## cubic indium metal (space group Fm-3m, #225)
DFT-PBEsol results
average DOS within approximately ±0.2 eV of the Fermi level: 0.467 states/eV per atom
mean Fermi velocity ⟨vF⟩: 14.41 10⁵ m/s
elastic tensor component C11: 44.58 GPa
elastic tensor component C12: 45.63 GPa
elastic tensor component C44: 10.13 GPa